DFT-LDA gives anatase-type TiO2 containing 1 interstitial H and 1 Ti-site Gd for every 16 formula units (most favorable arrangement found, P1 symmetry, no external stress) (remark: not checked against measurements; 4f levels left out) a calculated band gap of 2.18 eV. r²SCAN+rVV10 with HSE06 band edges + a polaron self-interaction correction predicts that As-site Ir in monoclinic arsenic selenide (4e Wyckoff site, 3 Se neighbours, mean distance 2.43 Å) (remark: a lower state may be missing; spin-orbit coupling matters here, and is left out; less sure for a partly filled d or f shell) has a transition level above valence band (+1/0) of 0.27 eV and a transition level below conduction band (+1/0) of 1.72 eV. r²SCAN+rVV10//rev-vdW-DF2 predicts that the reaction CH3C(O)2CHC(CH)O* + O* → CH3C(O)2CHC(C)O* + OH* on the Ir(100) surface (remark: not checked against measurements) has a reaction energy (each species adsorbed separately) of -0.01 eV. RPBE predicts that an individual Ta adatom on Mo(110) at +1.5% (tensile) in-plane biaxial strain (remark: the same calculation in r2SCAN+rVV10 missed its lab check on metal adatoms) has an adsorption energy from the free atom (negative if bound) of -6.438 eV. r²SCAN molecular dynamics predicts that one impact of a neutral 50 eV Xe atom on chlorine-terminated silicon (100) in the 2×1 reconstruction (one Cl at each end of every dimer) (at normal incidence onto a 0 K slab, aimed 0.1 Å from the highest Si, flight line 0.75 Å from Cl (1.9 Å above the top) and 0.10 Å from Si (at the top), depth below the top host atom, heights above it negative) (remark: one trajectory, not a mean) has a kinetic energy of the projectile (at 55.3 fs) of 19.20 eV, a kinetic energy of the projectile (at 182.7 fs) of 0.71 eV, a kinetic energy of the projectile (at 365.7 fs) of 3.02 eV, a kinetic energy of the projectile (at 560.7 fs) of 1.11 eV and a kinetic energy of the projectile (at 812.7 fs) of 1.47 eV. HSE06 hybrid DFT predicts that O-site N in HZO (HfZrO4) (space group Pc, no. 7) (2Hf+1Zr-coordinated O site (mean 2.11 Å), net spin polarization 1 μB in the +2 charge state and 0 μB in the +1 charge state, +1 state taken in its metastable configuration) has a transition level above valence band (+2/+1) of 2.17 eV and a transition level below conduction band (+2/+1) of 3.45 eV. G0W0@ωB97X-D3(BJ)//ωB97X-D3(BJ) gives gaseous MgHCl (name: chlorohydridomagnesium) (remark: not checked against measurements) a binding energy of occupied level 2 (counted from the highest, with levels of like energy grouped) of 11.5 eV, a binding energy of occupied level 3 (counted from the highest, with levels of like energy grouped) of 12.8 eV and a binding energy of occupied level 4 (counted from the highest, with levels of like energy grouped) of 24.0 eV. HSE06 hybrid DFT gives a pair made of O-site N and In-site Sn in cubic indium(III) oxide (charge +1, spin 1/2, on the In site with 6 O at a mean 2.18 Å, about C1 symmetry, nucleus: N with 1 Sn at 2.12 Å and 3 In at 2.17 to 2.51 Å, part of the defect and with the most spin) an isotropic ¹⁴N hyperfine coupling a of 24.4 MHz, an axial ¹⁴N hyperfine coupling b (A∥ = a + 2b) of 36.8 MHz, a quadrupole coupling eQVzz/h of ¹⁴N of 5.02 MHz, a field-gradient asymmetry η of 0.26, a net spin on the atom (in its Voronoi cell) of 0.833 electrons and a net s spin on the atom (in its PAW sphere) of 0.019 electrons. r2SCAN meta-GGA gives the recoil ejection of O from the surface of bare amorphous InGaZnO4 (kick along the outward normal to the O atom, which has 2 O-Ga bonds to the surface and lies 0.38 Å below the highest atom, 1.16 nm² cell at 0 K) (remark: not checked against measurements; a learned potential made the glass) a frozen-atom removal energy (to take neutral O far away with every atom frozen) of 6.23 eV. HSE06 hybrid DFT gives B on C's site next to O on C's site in C (space group Fd-3m) (in its lowest form at each charge) a relaxation volume (charge 0) of 3.8 Å³, a slope of the formation energy with tensile biaxial strain in the (001) plane (charge 0, minimum over orientations) of -210 meV/%, a slope of the formation energy with tensile biaxial strain in the (001) plane (charge 0, maximum over orientations) of -162 meV/%, a slope of the formation energy with tensile strain under uniaxial stress along [110] (charge 0, minimum over orientations) of -190 meV/% and a slope of the formation energy with tensile strain under uniaxial stress along [110] (charge 0, maximum over orientations) of -17 meV/%. LAK ΔSCF on r²SCAN geometries gives an In atom (neighbours O at 2.11, 2.14, 2.25, 2.30 and 2.47 Å; H at 1.84 Å; nearest metal In at 3.15 Å; 1.84 Å from the defect) at an O vacancy with one H 2.1 Å away (charge -1; as H on metal; the missing O was bonded to 3 In and 1 Zn; the metals nearest to the vacant site are Zn at 1.7 Å, In at 1.7 Å, In at 2.1 Å, In at 2.6 Å and Zn at 3.6 Å) in amorphous In-Ga-Zn oxide (In:Ga:Zn = 2:1:2) (remark: not checked against measurements; a learned potential made the glass; it may ionize in a larger cell; metals trap two of the electrons, and in HSE06 such forms are almost never as stable as charge +1; without the cell's charged background, about 0.2 eV higher per unit of positive charge) a core-level In 3d binding-energy shift (relative to its element's mean in the defect-free film) of -0.27 eV. r²SCAN+rVV10 gives the etch step (*O)3SiF + H2O(g) → (*O)2SiF(OH) + *OH (H2O breaking the Si-O back bond) on α-quartz SiO2(10-10) surface with 7.6 vicinal Si-OH groups per nm² (simulation box with 1.31 nm² in-plane area) (remark: this method missed its lab check on barriers) an activation barrier (from the adsorbed state) of 1.60 eV, a transition-state energy (relative to the separated reactants) of 0.75 eV and a reverse barrier of 1.09 eV.